Simulation summary

Task: estimate the optB88-vdW on rev-vdW-DF2 geometries result for an ordered monolayer of the thiol C4H10S (R-SH → RS* + ½ H2, R = butyl) on unmodified RuAl (110) surface (remark: not checked against measurements; r2SCAN+rVV10's magnetism here may be an artefact; a small difference, which magnifies errors).
Answer: ΔE per added molecule (3.19 → 3.99 molecules/nm², ΔE < 0 favorable) -2.6 eV and ΔE per added molecule (3.99 → 5.32 molecules/nm², ΔE < 0 favorable) -1.8 eV

Q: What does rev-vdW-DF2 give for an ordered monolayer of the alcohol C8H18O (R-OH → RO* + ½ H2, R = octyl) on bare Rh(111) (remark: not checked against measurements; a small difference, which magnifies errors)?
A: The ΔE per added molecule (4.02 → 4.60 molecules/nm², ΔE < 0 favorable) is -0.5 eV and the ΔE per added molecule (4.60 → 5.36 molecules/nm², ΔE < 0 favorable) is -0.2 eV.

Q: What does optB88-vdW on rev-vdW-DF2 geometries give for an ordered monolayer of the amine C8H19N (R-NH2 → RNH2*, R = octyl) on uncoated θ-TaN(0001) whose outermost layer is Ta (remark: not checked against measurements; the uncoated surface has a lower, rebuilt form; a small difference, which magnifies errors)?
A: The ΔE per added molecule (3.84 → 4.48 molecules/nm², ΔE < 0 favorable) is -1.7 eV and the ΔE per added molecule (4.48 → 5.38 molecules/nm², ΔE < 0 favorable) is -1.3 eV.

Q: What does BEEF-vdW on rev-vdW-DF2 geometries give for an ordered monolayer of the sulfonic acid C10H5F17O3S (R-SO3H → RSO3* + H*, R = 1H,1H,2H,2H-perfluorodecyl, H* on a surface anion) on unmodified AlN (101̄0) surface (remark: not checked against measurements; a small difference, which magnifies errors)?
A: The ΔE per added molecule (2.16 → 2.59 molecules/nm², ΔE < 0 favorable) is -6.1 eV and the ΔE per added molecule (2.59 → 3.24 molecules/nm², ΔE < 0 favorable) is -6.5 eV.

Task: estimate the r2SCAN+rVV10 on rev-vdW-DF2 geometries result for an ordered monolayer of the thiol C12H10S (R-SH → RS* + ½ H2, R = biphenyl-4-yl) on bare NiAl(110) (remark: not checked against measurements; a small difference, which magnifies errors).
Answer: ΔE per added molecule (3.46 → 4.33 molecules/nm², ΔE < 0 favorable) -2.5 eV

Q: What does rev-vdW-DF2 give for an ordered monolayer of the amine C18H39N (R-NH2 → RNH2*, R = octadecyl) on bare rutile SnO2(110) (remark: not checked against measurements; sensitive to the slab's thickness; a small difference, which magnifies errors)?
A: The ΔE per added molecule (2.33 → 3.11 molecules/nm², ΔE < 0 favorable) is -2.5 eV.

Task: estimate the optB88-vdW on rev-vdW-DF2 geometries result for an ordered monolayer of the alcohol C4H10O (R-OH → RO* + ½ H2, R = butyl) on unmodified TiN (100) surface (remark: not checked against measurements; a small difference, which magnifies errors).
Answer: ΔE per added molecule (3.20 → 3.74 molecules/nm², ΔE < 0 favorable) -1.6 eV and ΔE per added molecule (3.74 → 4.48 molecules/nm², ΔE < 0 favorable) -1.7 eV

Task: estimate the rev-vdW-DF2 result for an ordered monolayer of the carboxylic acid C5H10O2 (R-COOH → RCOO* + ½ H2, R = butyl) on unmodified ZrN (100) surface (remark: not checked against measurements; a small difference, which magnifies errors).
Answer: ΔE per added molecule (3.18 → 3.82 molecules/nm², ΔE < 0 favorable) -2.8 eV and ΔE per added molecule (3.82 → 4.77 molecules/nm², ΔE < 0 favorable) -3.1 eV